Calculated properties

Formula  Case  Functional  Remark  Result
GaMe3 adsorbed on bare 4H-SiC(11-20)  coverage 0.93 per nm², intact  r²SCAN+rVV10  partly dissociated, with a bond stretched by over 18%; at best metastable, as a reacted form is lower in r2SCAN+rVV10  net charge of the adsorbed species by Bader partitioning -0.36 e; VL shift upon adsorption -1.47 eV
amorphous multicomponent oxide with In, Ga and Zn cations in a mole ratio of 2:1:1  Zn atom (neighbours O at 1.94, 2.05, 2.16 and 2.19 Å; H at 1.66 Å; nearest metal In at 3.09 Å; 1.66 Å from the defect) at an O vacancy holding one H (charge -1; as H on metal; the missing O was bonded to 1 In, 1 Ga and 1 Zn; nearest metals Ga at 1.5 Å, In at 1.8 Å, Zn at 2.1 Å, In at 3.6 Å and In at 3.6 Å)  HSE06 on r²SCAN geometries  such values missed their lab check; a learned potential made the glass; it may ionize in a larger cell; metals trap two of the electrons, and in HSE06 such forms are almost never as stable as charge +1  ⁶⁷Zn quadrupole coupling constant (C_Q) -28.8 MHz; asymmetry parameter of the nuclear quadrupole interaction 0.85
amorphous In-Ga-O with In:Ga = 1:5  H atom (of a hydroxyl; nearest O at 0.981 and 1.75 Å; its O has Ga at 2.00 Å (which has 5 O), In at 2.17 Å (6 O), In at 2.43 Å (5 O)) at an O vacancy holding two H (charge +2; as one H on metal and a hydroxyl; the missing O was bonded to 3 Ga; nearest metals Ga at 1.9 Å, Ga at 2.2 Å, Ga at 2.3 Å, In at 3.5 Å and Ga at 3.7 Å)  HSE06 on r²SCAN geometries  such values missed their lab check, which had only other elements; a learned potential made the glass  quadrupolar coupling C_Q(²H) 0.238 MHz; asymmetry parameter of the nuclear quadrupole interaction 0.13
intermediate state in Y-O bond cleavage by HF(aq) in Y2O3 modeled as the cluster Y(OH)2(H2O)-OY(OH)2(H2O)  3 further explicit waters, etchant at 1 mol/L, a path on which the metal first binds the new group; at this point: with the bond whole and a new group other than water on the metal  B3LYP-D4/C-PCM  -  ∠(new bond, bond to LG) 153 °
ZnSe (F-43m) with Br on 6.25% of the Se sites (1.4×10²¹ cm⁻³)  periodic array of neutral dopants, at the undoped r2SCAN lattice, no spin-orbit coupling  TASK on r²SCAN geometries  not checked against measurements; the sampled k-points may miss some valleys  height of the Fermi level above the conduction band bottom in the undoped crystal with the same free-electron density and a uniform neutralising background 1.226 eV
dissociation of adsorbed W(CH3)6 into adsorbed W(CH2)(CH3)5 and H on Cl-covered, Si-terminated tetragonal WSi2(112) (6.4 Cl nm⁻²)  cell cross-section 1.24 nm^2  harmonic transition-state theory on r²SCAN+rVV10//rev-vdW-DF2  the same calculation in rev-vdW-DF2 missed its lab check on clean surfaces' barriers; the layer has a lower arrangement that the search missed; the surface itself rearranges; the layer rearranges into a higher form than its reference, and a lower one may exist; may include a further rebuilding of the surface; only an estimate, as no saddle converged; may be too fast, as any rise to the separated fragments isn't counted  base-10 logarithm of the reaction probability per incident gas molecule at 300 °C, if not blocked by the layer -10.2
second reaction intermediate of aqueous-phase cleavage of SiH(SiH3)2-SiH3, a silicon cluster model, at the Si-Si bond by the HF2⁻ anion  6 further explicit waters, etchant at 1 mol/L, associative path; at this point: with the bond broken and a new group on the center  B3LYP-D4/C-PCM  -  length of the Si–Si bond to the leaving group 3.497 Å; Si-F bond length (entering group) 1.681 Å; ∠(new bond, bond to LG) 163 °
RuO4/In0.5Ga0.5As(110), clean surface  0.69 intact molecules per nm²  RPBE-D3//r²SCAN+rVV10  the same calculation in r2SCAN+rVV10 missed its lab check; the alloy is an ordered stand-in; a bond of the surface opens  adsorption energy E_ads (negative = exothermic) -1.76 eV
bare α-Al2O3(0001)  reaction SiCl4 → SiCl3* + Cl* (dissociative adsorption), slab area 1.37 nm² per cell  transition-state theory on r²SCAN+rVV10  this method missed its lab check on barriers  common logarithm of the reaction rate in s⁻¹ per open site under 1 Torr of reactant gas at 100 °C -0.1; common logarithm of the reaction rate in s⁻¹ per open site under 1 Torr of reactant gas at 200 °C 0.1; common logarithm of the reaction rate in s⁻¹ per open site under 1 Torr of reactant gas at 300 °C 0.3; common logarithm of the reaction rate in s⁻¹ per open site under 1 Torr of reactant gas at 400 °C 0.5; log10 of the rate constant (s⁻¹) for reaction from the adsorbed state at 100 °C 2.4; log10 of the rate constant (s⁻¹) for reaction from the adsorbed state at 200 °C 4.5
OH/H-terminated Ge(100)-(2×1) (one of each per dimer, all OH on the same side of the dimer row)  C atom (in C2H4; bonded to 2 H and C, and to Ge of the surface; one of 2 alike) of reacted C2H4 (inserted into a surface Ge-Ge bond), θ = 0.78 nm⁻²  r²SCAN+rVV10  other products may be lower  shortest C–H bond length 1.09 Å; length of the longest carbon–hydrogen bond 1.10 Å; bond length d(C-C) 1.52 Å; adsorbate–surface C–Ge bond length 1.98 Å; height above the topmost non-hydrogen atom of the adsorbate-free surface 0.0 Å
hexagonal GaN  In_{Ga}–Li_{Ga} complex, charge -1, spin 1/2, about Cs symmetry, nucleus: Ga with 4 N at 1.93 to 1.97 Å, 1.94 Å from the atom with the most spin  PBEsol on HSE06 geometries  the isotropic part lacks core polarization  Fermi contact term for ⁶⁹Ga -66.1 MHz; b(⁶⁹Ga) (axial hf term, A∥ = a + 2b) -0.71 MHz
amorphous Ga-Zn oxide (Ga:Zn = 1:5)  Zn atom (bonded to 4 O; 3.03 Å from the defect) at interstitial H (charge -1; as H on metal; nearest metals Zn at 1.5 Å, Zn at 2.0 Å, Zn at 2.7 Å, Zn at 2.8 Å and Zn at 3.0 Å)  r²SCAN  such values missed their lab check; a learned potential made the glass; usually not the lowest form at this charge  ⁶⁷Zn quadrupole coupling constant (C_Q) 27.0 MHz; asymmetry parameter of the nuclear quadrupole interaction 0.24
a-TiO2(001) (a = anatase), initially bare, with 7.0 O per nm² each replaced by 2 Cl  1.28 nm^2 surface supercell  r²SCAN+rVV10  a rebuilt layer, which a real surface needn't reach; from a provisional projection; the starting surface has a lower form  mean ICOHP for Cl-Ti pairs where the added Cl binds to 1 Ti -4.89 eV; mean Cl-Ti bond order (ICOBI) for added Cl bonded to 1 Ti 1.04
amorphous multicomponent oxide with In, Ga and Zn cations in a mole ratio of 1:2:1  O atom (bonded to 2 Ga and 1 Zn; 3.68 Å from the defect) at an O vacancy (charge +2; the missing O was bonded to 1 In and 2 Ga; nearest metals Ga at 2.1 Å, Ga at 2.3 Å, In at 3.2 Å, In at 3.4 Å and Ga at 3.5 Å)  r²SCAN  not checked against measurements; a learned potential made the glass; the structure isn't a minimum in HSE06; includes a lasting rearrangement of the glass; without the cell's charged background, about 0.2 eV higher per unit of positive charge; with the core hole its sign may differ  initial-state O 1s core-level binding energy shift relative to the O average in the defect-free film 0.13 eV; initial-state O 1s core-level binding energy shift relative to the same atom in the defect-free structure 0.05 eV
hydroxylated (101) face of α-cristobalite SiO2 with 4.9 OH nm⁻² present as single silanols  band of the skeletal bend at N bonded to two C and Si (mixed with the rock of CH3 bonded to C; one mode per cell) at the reacting site after the step O-SiMe3* + SiH2(NEt2)2 → O-SiH2(NEt2)* + SiMe3(NEt2) (earlier: SiMe3(NMe2) binds at O-H and loses NMe2 as HNMe2), supercell cross-section 1.6 nm²  GGA-PBEsol  such values missed their lab check in r2SCAN+rVV10; the product may have lower forms; less sure, as it couples to atoms that were held  harmonic frequency ω 486 cm^-1
Ta-site Ge in amorphous Ta50N32O18  mean across local environments, one per site  PBEsol on r²SCAN geometries  not checked against measurements; a learned potential made the glass  formation energy of the substitutional atom, bulk Ge and Ta references 1.69 eV